First-principles data

formula & symmetry & system & theory & result \\
\hline
CsInS2 & C2/c & - & AMSET (on r2SCAN's bands) & electron mobility (μ$_e$) in the PD 25.2 cm2/V·s; μ$_p$ in the photodiode 1.0 cm2/V·s \\
ZnAlSbS & R3m, #160 & - & r2SCAN+rVV10 & D$_{calc}$ 4.19 g cm⁻³; energy relative to competing phases 82 meV/atom; E$_{coh}$ 3.34 eV per atom \\
Ba$_2$CdBi$_2$ & Cmc2$_1$, #36 & - & r2SCAN+rVV10 & D$_{calc}$ 6.80 g cm⁻³; energy relative to competing phases -33 meV/atom; E$_{coh}$ 3.13 eV per atom \\
InAl7Sb8 & F-43m & - & r2SCAN+rVV10 & D$_{calc}$ 4.45 g cm⁻³; energy relative to competing phases 5 meV/atom; E$_{coh}$ 3.43 eV per atom \\
Sc$_4$Ir$_2$Pd & I4/mmm, #139 & - & r²SCAN & ΔE$_f$ -0.90 eV per atom \\
Zr$_3$ON & C2/m, #12 & spin-orbit: if heavy & r²SCAN & 300 K resistivity of 8-nm-wide square nanowires from r2SCAN, corrected for spin-orbit interaction where applicable 77.1 μΩ·cm \\
MoZn$_7$ & Fm-3m, #225 & - & phonons alone in r2SCAN, at 300 K & electron λ$_{mfp}$ (300 K, r2SCAN, any SOC correction applied) 11.1 nm; phonon contribution to the electrical resistivity at room temperature 17.24 μΩ·cm \\
ZnSr2GeSi2 & Pmm2 & spin-orbit: if heavy & r2SCAN with the coupling to phonons & r2SCAN electronic specific heat coefficient γ, including any spin-orbit correction 7.54 mJ/(mol K²) \\
Rb$_3$O & P6$_3$/mcm, #193 & - & r2SCAN, from the optical spectrum & plasma frequency of the conduction electrons 1.95 eV \\
calcium chromite (CaCr$_2$O$_4$) & Pnma, #62 & gap: own, wavelength: 248, period: 100, width: 30, height: 150 & r2SCAN, with independent particles & film RI at 248 nm 2.86; k$_{film}$(248 nm) 0.47 \\
SrP & P-62m, #189 & - & a learned potential, harmonic, on a structure that the potential relaxed and DFT didn't & lowest zone-center optical phonon frequency (MLIP, imaginary shown as negative) 108 cm^-1; ω$_{max}$(Γ) (MLIP, no LO-TO splitting) 425 cm^-1; MLIP-predicted frequency of the softest cell-doubling mode (negative for an unstable mode) 68 cm^-1; largest imaginary phonon frequency from a machine-learning potential (given as negative, 0 if none) 0 cm^-1; MLIP maximum phonon frequency 428 cm^-1; average phonon frequency from a machine-learning interatomic potential 177 cm^-1 \\
In2SnSe & I-42d & start: HSE06 & GW (G0W0@HSE06) & calculated energy band gap 0.26 eV \\
(102)-oriented chalcopyrite cadmium silicon arsenide surface & - & - & r²SCAN & surface energy per unit area 0.65 J m-2 \\
TbMnSi & P4/nmm, #129 & wavelength: 633, thickness: 10 & r²SCAN & CIELAB yellow-blue coordinate b* 4; C*$_{ab}$ 4; solar absorptance of a flat surface 51 %; T$_{vis}$ (daylight, 10 nm thick film) 26 %; width of the hyperbolic energy window 0.00 eV; reflectance difference between polarizations at 633 nm 6 points \\
La2O2Te & I4/mmm & temperature: 300 & r²SCAN & maximum directional lattice thermal conductivity at room temperature from the Boltzmann transport equation with r2SCAN 9.74 W/mK; isotope-pure κ$_{ph}$ at room temperature, averaged over directions (BTE, r2SCAN) 8.05 W/mK; relative weight of four-phonon processes in the scattering of heat-conducting phonons at room temperature (r2SCAN Boltzmann transport) 11.8 %; MFP below which phonons contribute 50% of κ$_{lat}$ at room temperature (r²SCAN, BTE) 25.4 nm; lattice thermal conductivity along the a axis at room temperature from the Boltzmann transport equation with r2SCAN 9.74 W/mK; lattice thermal conductivity along the b axis at room temperature (BTE, r2SCAN) 9.74 W/mK \\
BaAgBiSe3 & P21/m & - & r2SCAN+rVV10 & D$_{calc}$ 6.69 g cm⁻³; energy relative to competing phases 8 meV/atom; E$_{coh}$ 3.71 eV per atom \\
In$_2$TeS$_4$ & C2/m, #12 & - & r²SCAN & magnetic moment 0.00 μB/atom \\
La$_3$ZnO & Cmcm, #63 & - & r²SCAN & bulk elastic modulus 56 GPa \\
Y$_3$NiSn$_3$ & C2/m, #12 & - & r2SCAN+rVV10 & average volume per atom 24.2 Å³ per atom \\
Ca$_3$Mo$_2$O$_7$ & Cc, #9 & - & r2SCAN+U with independent particles and r2SCAN+U's gap, where absorption reaches 1 per μm & photon energy at which the absorption coefficient reaches 1 μm⁻¹ 1.64 eV \\
ZnInAsTe & R3m, #160 & - & r2SCAN+rVV10 & lattice thermal conductivity along the a axis at room temperature from the Boltzmann transport equation with r2SCAN 13.23 W/mK; lattice thermal conductivity along the b axis at room temperature (BTE, r2SCAN) 13.23 W/mK; lattice contribution to the c-axis thermal conductivity at room temperature from Boltzmann transport theory at the r2SCAN level 10.55 W/mK; MFP below which phonons contribute 50% of κ$_{lat}$ at room temperature (r²SCAN, BTE) 199.4 nm; isotope-pure κ$_{ph}$ at room temperature, averaged over directions (BTE, r2SCAN) 12.53 W/mK; relative weight of four-phonon processes in the scattering of heat-conducting phonons at room temperature (r2SCAN Boltzmann transport) 15.0 % \\
Y$_2$GeCl$_2$ & R-3m, #166 & - & r2SCAN with spin-orbit coupling & Rashba character of the spin texture around the conduction band minimum in r²SCAN 0.00 %; valley splitting energy at the top of the valence band with the r2SCAN meta-GGA 0.000 meV \\
Ba$_2$ZnTeO$_6$ & Fm-3m, #225 & - & r²SCAN & magnetic moment 0.00 μB/atom \\
Na3AlAs2 & Ibam & (010) surface & r2SCAN+rVV10 & surface energy per unit area 0.40 J m-2 \\
La$_2$MgMnO$_6$ & P2$_1$/c, #14 & - & r2SCAN+U & magnetic moment 0.00 μB/atom \\
Pd2Ag & Immm & spin-orbit: if heavy & r²SCAN & 300 K resistivity of 8-nm-wide square nanowires from r2SCAN, corrected for spin-orbit interaction where applicable 11.0 μΩ·cm \\
Zr$_3$PbO & Cmcm, #63 & - & phonons alone in r2SCAN, at 300 K & electron λ$_{mfp}$ (300 K, r2SCAN) 1.5 nm \\
Sc3GaC & Pm-3m & - & r2SCAN+rVV10 & bulk elastic modulus 109 GPa \\
Sb$_2$Se & P-3m1, #164 & - & r2SCAN+D4 & average volume per atom 29.2 Å³ per atom \\
AuPd2Te6 & P-31m & - & rev-vdW-DF2 & average volume per atom 25.2 Å³ per atom \\
Ca$_3$Mg$_2$Fe(CO$_3$)$_6$ & P-1, #2 & - & r2SCAN+U & Λ$_{50}$ (r2SCAN+U phonon BTE, 300 K) 19.4 nm; r2SCAN+U BTE 4ph share of heat-carrying phonon scattering at room temperature 14.6 % \\
W$_2$AlSi$_3$ & P4mm, #99 & - & Ziman's formula (on r2SCAN's electron-phonon coupling, with PBEsol's spin-orbit correction) & phonon-limited TCR at room temperature (r2SCAN, including any SOC correction) 0.404 % per K \\